formula  space group  method  result
Pd3Pt4In2  C2/m  r²SCAN  states at the Fermi level 0.51 per eV per atom
CaRhAs  P-62m  r²SCAN  permittivity at 633 nm (ε1) 1.4; permittivity at 633 nm (ε2) 11
Y3MgAu2  P4/mmm  r²SCAN  absorption of a small sphere in water (400 to 700 nm) 28 μm²/μm³; absorption of a small sphere in water (700 to 1350 nm) 7.1 μm²/μm³
SrB2Br8  C2/c  r2SCAN+rVV10  mean electron effective mass 1.60 m_e
hexagonal neodymium hydroxide  -  r²SCAN  mean Bader charge (Nd) 2.30 e; mean Bader charge (O) -1.31 e; mean Bader charge (H) 0.54 e
NiSbTe3  C2/m  r2SCAN+rVV10  formation energy -0.10 eV/atom
Sr5Ga4  C2/m  r²SCAN  bulk modulus 26 GPa
Si (silicon)  Cmcm  r²SCAN  mean Bader charge (Si) 0.00 e
KLiInCl3  P21/m  r2SCAN+rVV10 shifted to the HSE06 gap  refractive index at 589 nm (at 24° from a) 1.81; refractive index at 589 nm (at 24° from c) 1.85; refractive index at 589 nm (along b) 1.87
PdSeICl  P-1  r2SCAN+rVV10  field gradient Vzz (Se) 34.7 ×10²¹ V/m²; field gradient's asymmetry (Se) 0.15; field gradient Vzz (I) 111 ×10²¹ V/m²; field gradient's asymmetry (I) 0.06; quadrupole coupling size (I) 1844 MHz; highest NQR line (I) 553 MHz
LaGaAl2  Amm2  r²SCAN  bulk modulus 67 GPa
RhPdPtSn  F-43m  r²SCAN  volume 15.9 Å³/atom